Cr3Co [Pm-3n, cubic], uniaxial [001] strain of -1.6% by HSE06 hybrid DFT → net moment 0.74 μB per atom
Rb3RhO4 [I4/mmm, tetragonal] by DFT (PBEsol) → net moment 0.25 μB per atom
CoPtFe6 [P-6m2, hexagonal] by TM (remark: not the ground state) → net moment 2.31 μB per atom
Co4Ni4N [I4/mmm, tetragonal], uniaxial [001] strain of +3.6% by MS1 → net moment 1.01 μB per atom
Pt7Ni [Fm-3m, cubic] by mBEEF → net moment 0.30 μB per atom
Li2BaCrO4 [I-42m, tetragonal], keeping the Li2SrCrO4 lattice by r2SCAN meta-GGA → net moment 0.25 μB per atom
YTiTa2O8 [P2, monoclinic] by r2SCAN meta-GGA → net moment 0.08 μB per atom
NbVPd10 [C2/m, monoclinic] by DFT (PBEsol) → net moment 0.08 μB per atom
Ba2LaIrO6 [C2/m, monoclinic], +1% (001) biaxial strain by N12 → net moment 0.20 μB per atom
Co5Ni3Pt2 [Amm2, orthorhombic], [010], [001] shear strain component = +6.75% by HSEsol → net moment 1.35 μB per atom
Ta3NbW2Co2 [Pmm2], on the lattice of Ta3NbW2Ru2 by DFT (PBEsol) → net moment 0.25 μB per atom
CuAl2-type FeGe2 by r2SCAN meta-GGA → net moment 0.56 μB per atom
MnPd4Pt [C2/m, monoclinic], +2% (001) biaxial strain by HSE06 hybrid DFT → net moment 0.14 μB per atom
Nb5Mo4Fe [P4/mmm] by r2SCAN meta-GGA → net moment 0.11 μB per atom
TiNbAu8Ag2 [P4/mmm, tetragonal] by DFT (PBEsol) → net moment 0.02 μB per atom
V10FeCo [I4/mmm, tetragonal], keeping the Nb10FeCo lattice by r2SCAN meta-GGA (remark: doubtful) → net moment 0.45 μB per atom
Mn2HgC [R-3m], spins parallel by DFT (PBEsol) → net moment 1.06 μB per atom
U2BiN2 [I4/mmm, tetragonal] by DFT (PBEsol) → net moment 0.60 μB per atom
Mg2V3O8 [C2/m, monoclinic], +3% (001) biaxial strain by HSE06 hybrid DFT → net moment 0.08 μB per atom
Mn2NiMoO6 [R3], at 4 GPa by r2SCAN meta-GGA (remark: doubtful) → net moment 0.80 μB per atom
TiTa2VS8 [P2/m, monoclinic] by r2SCAN+rVV10 → net moment 0.16 μB per atom
Co4AgCu [Amm2] by SOGGA → net moment 1.15 μB per atom
ordered MnS0.5Te0.5 [Pmc2_1, orthorhombic] by vdW-DF-C09 → net moment 2.46 μB per atom
WTi3O8 [Immm, orthorhombic], +2.4% (001) biaxial strain by r2SCAN meta-GGA → net moment 0.17 μB per atom